First-principles data

Task: estimate the ωB97X-D3(BJ) result for the product complex of the gas-phase protolysis Rh(Me-amd)(CO)2 + PH3 → Rh(PH2)(CO)2 + HMe-amd (singlet; HMe-amd: N,N'-dimethylacetamidine, Me-amd: N,N'-dimethylacetamidinate).
Answer: H-N bond distance (bond that forms during the reaction) 1.01 angstrom and H–N Mayer BO (bond made in the reaction) 0.94

Task: estimate the ωB97X-D3(BJ) result for the post-reaction complex of the gas-phase protolysis Nb(N(CH3)2)5 + CH3OH → Nb(N(CH3)2)4(CH3O) + HN(CH3)2 (S = 0).
Answer: H-N bond distance (bond that forms during the reaction) 1.02 angstrom and H–N Mayer BO (bond made in the reaction) 0.93

Task: estimate the ωB97X-D3(BJ) result for the transition state of the gas-phase protolysis Sc(Me-amd)3 + N2H4 → Sc(Me-amd)2(NH2NH) + HMe-amd (singlet path; HMe-amd: N,N'-dimethylacetamidine, Me-amd: N,N'-dimethylacetamidinate).
Answer: H-N distance (forming bond) 1.30 angstrom and Mayer bond order between the bond-forming H and N atoms 0.44

Task: estimate the ωB97X-D3(BJ) result for the transition state of the gas-phase protolysis SiH(N(CH3)2)3 + CH3OH → SiH(N(CH3)2)2(OCH3) + HN(CH3)2 (singlet path).
Answer: H-N distance (forming bond) 1.24 angstrom and Mayer bond order between the bond-forming H and N atoms 0.49

Q: What does ωB97X-D3(BJ) give for the reactant complex of the gas-phase protolysis Sc(Me-amd)3 + CH3OH → Sc(Me-amd)2(CH3O) + HMe-amd (singlet; HMe-amd: N,N'-dimethylacetamidine, Me-amd: N,N'-dimethylacetamidinate)?
A: The H-N bond distance (bond that forms during the reaction) is 1.76 angstrom and the H–N Mayer BO (bond made in the reaction) is 0.04.

Q: What does ωB97X-D3(BJ) give for the reactant complex of the gas-phase protolysis Ta((CH3)3CN)(N(CH3)2)3 + CH3CH(CH3)OH → Ta(CH3CH(CH3)O)((CH3)3CN)(N(CH3)2)2 + HN(CH3)2 (S = 0)?
A: The H-N bond distance (bond that forms during the reaction) is 2.07 angstrom and the H–N Mayer BO (bond made in the reaction) is 0.03.

Q: What does ωB97X-D3(BJ) give for the product complex of the gas-phase reaction Ti(N(CH3)2)4 + SiH3NHSiH3 → Ti(N(SiH3)2)(N(CH3)2)3 + HN(CH3)2 (singlet; second reactant: a molecular model of an imide bridge; surface modeled: silicon nitride)?
A: The H-N bond distance (bond that forms during the reaction) is 1.01 angstrom and the H–N Mayer BO (bond made in the reaction) is 0.93.

Q: What does ωB97X-D3(BJ) give for an intermediate of the gas-phase protolysis Ti(N(CH3)2)3Cp + HCOOH → Ti(N(CH3)2)2(HCOO)Cp + HN(CH3)2 (singlet state, with the old Ti-N and the new H-N as its only reacting bonds)?
A: The H-N bond distance (bond that forms during the reaction) is 1.07 angstrom and the H–N Mayer BO (bond made in the reaction) is 0.76.